First-principles data

- hexagonal Ti3Se4(10-10)/cubic Mg2Si(110) interface: r2SCAN+rVV10 (remark: this method failed a lab check: work of separation) interface separation energy 0.863 J m-2
- orthorhombic Si2CN4(100)/tetragonal CuInSe2(110) interface: r2SCAN+rVV10 interface separation energy 0.803 J m-2, minimum interfacial distance 2.11 Å, dipole potential step across the interface 0.706 eV
- orthorhombic Cu3Ge(001)/hexagonal ZnO(10-10) interface: r2SCAN+rVV10 (remark: this method failed a lab check: work of separation) interface separation energy 1.34 J m-2
- P42/mnm MgF2(110) on Pnma SrY2O4(100): r2SCAN+rVV10 interface separation energy 0.492 J m-2, minimum interfacial distance 1.95 Å, dipole potential step across the interface 1.24 eV
- cubic Cu(110)/orthorhombic Pd3S(110) interface: r2SCAN+rVV10 interface separation energy 3.48 J m-2, minimum interfacial distance 2.26 Å, Φ(Cu) − Φ(Pd3S) -0.550 eV
- Fm-3m Co2MnSi(110) on Pnma SrZrO3(001): r2SCAN+rVV10 (remark: this method failed a lab check: work of separation) interface separation energy 1.51 J m-2
- Cmcm Hf3AlN(010) on P31c Si3N4(10-10): r2SCAN+rVV10 (remark: this method failed a lab check: work of separation) interface separation energy 4.66 J m-2
- cubic NaCl(100)/orthorhombic Na3AgO2(001) interface: r2SCAN+rVV10 interface separation energy 0.471 J m-2, minimum interfacial distance 2.43 Å, dipole potential step across the interface 2.04 eV